{"compound": "BaZn2Al5", "space_group": "Immm", "method": "DFT (PBEsol)", "lowest optical phonon at the zone centre (negative if imaginary) [cm⁻¹]": 78.81}
{"compound": "La8Al2Ge", "space_group": "C2/m", "method": "DFT (PBEsol)", "lowest optical phonon at the zone centre (negative if imaginary) [cm⁻¹]": 30.46}
{"compound": "Ta6W5Al", "space_group": "Immm", "method": "DFT (PBEsol)", "lowest optical phonon at the zone centre (negative if imaginary) [cm⁻¹]": 104.3}
{"compound": "PtNiSi", "space_group": "P4/nmm", "method": "MACE-MPA-0 (machine-learned potential)", "lowest optical phonon at the zone centre (negative if imaginary) [cm⁻¹]": 87.67}